DFT results

Task: estimate the PBEsol result for the defect of charge −1 in silicon comprising 1 added B, 1 added Sn and 3 missing Si (geometry 480235).
Answer: energy relative to the starting structure -0.79 eV